First-principles data

Within r2SCAN, a rubidium-on-strontium substitution in orthorhombic SrSnO3 [Pnma] (substitution level 1/8) is found to have a lattice constant a of 5.738 angstrom, a length of lattice vector b of 8.106 angstrom, a c of 5.752 angstrom, a mean dopant-site bond length (CN = 8) of 2.879 angstrom and an atomic volume change ΔΩ/Ω0 of 0.924 %.
BaCaZn [P4/nmm] was studied in r2SCAN, where its lattice constant a equals 3.901 angstrom and its c equals 14.26 angstrom.
Mg6AuBi2 [P-62m] was studied in r2SCAN, where its lattice constant a equals 7.635 angstrom, its c equals 4.163 angstrom, its density equals 6.011 g/cc, its mean distance to the closest neighbouring atom equals 2.818 angstrom and its min. internuclear distance equals 2.753 angstrom.
Within r2SCAN, a nanosheet of SiP is found to have a lattice constant a of 3.520 angstrom and a geometric thickness (center to center of the outermost atoms) of 4.365 angstrom.
An indium-on-gold substitution in TaFe4Au [F-43m] (substitution level 1/4) was studied in r2SCAN, where its lattice constant a equals 6.872 angstrom, its mean dopant-site bond length (CN = 16) equals 2.888 angstrom and its atomic volume change ΔΩ/Ω0 equals 0.843 %.
Within r2SCAN+D3(BJ), Bi2Sb2Se3Te3 [C2/m] is found to have a lattice constant a of 7.297 angstrom, a length of lattice vector b of 4.213 angstrom and a c of 20.22 angstrom.
Within r2SCAN, Mo substituting for Ru in RuB2 [Pmmn] (1 in 8) is found to have a lattice constant a of 2.884 angstrom, a length of lattice vector b of 4.632 angstrom, a c of 4.056 angstrom, a mean dopant-site bond length (CN = 8) of 2.223 angstrom and an atomic volume change ΔΩ/Ω0 of 0.566 %.
Within r2SCAN, a tungsten-on-tantalum substitution (next to 6 Al and 6 Ta) in Ta2Al [I4_1/amd] (substitution level 1/16) is found to have a lattice constant a of 3.972 angstrom, a c of 25.88 angstrom, a mean dopant-site bond length (CN = 12) of 2.874 angstrom and an atomic volume change ΔΩ/Ω0 of -0.614 %.
An arsenic-on-selenium substitution (site 3 of 4) in Ta3ReSe8 [Imm2] (x_As = 12.5%) was studied in r2SCAN+rVV10, where its lattice constant a equals 3.386 angstrom, its length of lattice vector b equals 25.64 angstrom, its c equals 5.910 angstrom, its mean dopant-site bond length (CN = 3) equals 2.559 angstrom and its atomic volume change ΔΩ/Ω0 equals -0.850 %.
Within r2SCAN, a zinc-on-aluminum substitution (site 2 of 2) in ordered Ga0.25Al0.75N [P-4m2] (substitution level 1/24) is found to have a lattice constant a of 3.122 angstrom, a c of 8.787 angstrom, a mean dopant-site bond length (CN = 4) of 2.008 angstrom and an atomic volume change ΔΩ/Ω0 of 0.450 %.
An iron-on-tantalum substitution (site 2 of 2) in BiTaO4 [P-1] (x_Fe = 12.5%) was studied in HSE06, where its lattice constant a equals 5.560 angstrom, its length of lattice vector b equals 7.637 angstrom, its c equals 7.775 angstrom, its mean dopant-site bond length (CN = 6) equals 1.867 angstrom and its atomic volume change ΔΩ/Ω0 equals -1.967 %.
Within rVV10, Ge substituting for N in PNF2 [Cmc21] (1 in 8) is found to have a lattice constant a of 8.478 angstrom, a length of lattice vector b of 5.840 angstrom, a c of 5.138 angstrom, a mean dopant-site bond length (CN = 2) of 2.388 angstrom and an atomic volume change ΔΩ/Ω0 of 15.45 %.